Computed values

chalcopyrite AgGaS2, point defect Ga_i; r²SCAN with HSE06 band edges (remark: further charges may be stable); (3+/+) transition level above the valence band: 0.50 eV; (3+/+) transition level below the conduction band: 1.75 eV
ZnSiAsP [Cc], O on P's site; DFT-HSE06; (+/−) transition level above the valence band: 1.22 eV; (+/−) transition level below the conduction band: 0.59 eV